DFT results

LDA gives Mg-substituted ZnO in the zinc blende structure, with a Mg cation site fraction of 50% (fully relaxed, single Zn$_{24}$Mg$_{24}$O$_{48}$ SQS) (remark: not checked against measurements) an E − E$_{wz}$ of 31.4 meV per formula unit.

LDA gives zinc blende AlN with Cr on 8.33% of the cation sites (stress-free, one quasi-random Al44Cr4N48 cell) (remark: not checked against measurements) an E − E$_{wz}$ of 15.9 meV per formula unit.

HSE06 on r2SCAN+rVV10 geometries predicts that rocksalt Al$_{0.67}$Sc$_{0.33}$N co-doped with 2.08% Ti on the cation sublattice and 2.08% C on the anion sublattice (fully relaxed, single Al$_{31}$Sc$_{16}$TiCN$_{47}$ SQS) (remark: the same calculation in r2SCAN+rVV10 missed its lab check) has an E − E$_{wz}$ of 101.6 meV per formula unit.

LDA predicts that the rock-salt phase of GaN containing 12.5 at.% Zn (cation basis) with a compensating N-site vacancy fraction of 4.17% (fully relaxed, single Ga$_{42}$Zn$_6$N$_{46}$ SQS) (remark: the same calculation in r2SCAN+rVV10 missed its lab check) has an E − E$_{wz}$ of 742.2 meV per formula unit.

GGA-PBEsol predicts that zincblende Al$_{0.67}$Sc$_{0.33}$N with 8.33% of the cations replaced by Mg and 8.33% of the anions by O (fully relaxed, single Al$_{28}$Sc$_{16}$Mg$_4$N$_{44}$O$_4$ SQS) (remark: not checked against measurements) has an E − E$_{wz}$ of 113.2 meV per formula unit.

LDA gives rock salt Ga0.75Sc0.25N with Lu on 8.33% of the cation sites (stress-free, one quasi-random Ga32Sc12Lu4N48 cell) (remark: the same calculation in r2SCAN+rVV10 missed its lab check) an E − E$_{wz}$ of 350.6 meV per formula unit.

LDA gives rocksalt-structured Al$_{0.75}$Sc$_{0.25}$N with substitutional Gd at a cation fraction of 8.33% (fully relaxed, single Al$_{32}$Sc$_{12}$Gd$_4$N$_{48}$ SQS) (remark: the same calculation in r2SCAN+rVV10 missed its lab check) an E − E$_{wz}$ of 120.2 meV per formula unit.

r2SCAN+rVV10 predicts that zinc blende GaN with Zn on 33.3% of the cation sites and Ta on 16.7% of the cation sites (stress-free, one quasi-random Ga24Zn16Ta8N48 cell) (remark: not checked against measurements) has an E − E$_{wz}$ of 34.7 meV per formula unit.

LDA gives rock salt GaN with Sc on 20.8% of the cation sites (stress-free, one quasi-random Ga38Sc10N48 cell) (remark: the same calculation in r2SCAN+rVV10 missed its lab check) an E − E$_{wz}$ of 505.0 meV per formula unit.

HSE06 on r2SCAN+rVV10 geometries predicts that Gd-substituted Al$_{0.83}$Sc$_{0.17}$N in the layered hexagonal phase, kept flat, with Gd at 4.17% cation-site occupancy (fully relaxed, single Al$_{38}$Sc$_8$Gd$_2$N$_{48}$ SQS) (remark: not checked against measurements) has an E − E$_{wz}$ of 168.9 meV per formula unit.

LDA gives zinc blende Al0.67Sc0.33N with Ga on 33.3% of the cation sites (stress-free, one quasi-random Sc16Al16Ga16N48 cell) (remark: not checked against measurements) an E − E$_{wz}$ of 74.3 meV per formula unit.

r²SCAN gives rock salt AlN with compensating vacancies on 2.08% of the cation sites and compensating vacancies on 2.08% of the N sites (σ = 0, Al$_{47}$N$_{47}$ supercell) (remark: the same calculation in r2SCAN+rVV10 missed its lab check) an E − E$_{wz}$ of 282.8 meV per formula unit.

GGA-PBEsol gives rocksalt-structured AlN with substitutional Er at a cation fraction of 8.33% (fully relaxed, single Al$_{44}$Er$_4$N$_{48}$ SQS) (remark: the same calculation in r2SCAN+rVV10 missed its lab check) an E − E$_{wz}$ of 235.0 meV per formula unit.

GGA-PBEsol predicts that Er-substituted AlN in the zinc blende structure, with an Er cation site fraction of 33.3% (fully relaxed, single Al$_{32}$Er$_{16}$N$_{48}$ SQS) (remark: not checked against measurements) has an E − E$_{wz}$ of 92.9 meV per formula unit.

LDA gives layered hexagonal (held flat) GaN with Sc on 16.7% of the cation sites, with the dopants filling whole columns along c (stress-free, Ga40Sc8N48 cell) (remark: not checked against measurements) an E − E$_{wz}$ of 330.9 meV per formula unit.

LDA predicts that zincblende Al$_{0.75}$Sc$_{0.25}$N with 4.17% of the cations replaced by Mg and 4.17% of the anions by O (fully relaxed, single Al$_{34}$Sc$_{12}$Mg$_2$N$_{46}$O$_2$ SQS) (remark: not checked against measurements) has an E − E$_{wz}$ of 101.1 meV per formula unit.